Computed values

* CsGa7 (R-3m): DFT (r2SCAN) zz component of the Cs electric-field-gradient tensor in its principal axis system -4.60 ×10²¹ V/m², asymmetry parameter of the electric field gradient at Cs 0.00, size of the Cs NMR quadrupolar coupling C_Q 0.382 MHz, highest-frequency Cs NQR line 0.082 MHz
* CeI2Se2 (C2/m): r2SCAN+rVV10 centre of gravity of the occupied I 5p states with respect to the top of the valence band -1.78 eV
* MgPtZn3 (P21/m): DFT (r2SCAN) nearest-neighbour Zn–Zn distance 2.47 Å, shortest Pt–Zn distance 2.49 Å, shortest Mg–Pt distance 2.73 Å
* Ga4Na (I4/mmm): DFT (r2SCAN) Ga 4s PDOS at E_F (states/eV/Ga atom) 0.039, Ga 4p PDOS at E_F (states/eV/Ga atom) 0.18